[derived from perturbation theory for the dielectric response (r2SCAN)] silver thiocyanate in C2/m: Δn (in-plane) = 0.342
[derived from perturbation theory for the dielectric response (r2SCAN)] gallium(II) sulfide in C2/m: Δn (in-plane) = 0.170